DFT results

crystal & functional & remark & thermodynamic threshold energy at 0 K [eV] \\
\hline
the gas-phase dissociative electron attachment e⁻ + Mo(C2H4)(CO) → Mo(CO)⁻ + C2H4 & ωB97M-V//ωB97X-D3(BJ) & not checked against measurements; a ground state's spin is unsure; spin-contaminated & 0.64 \\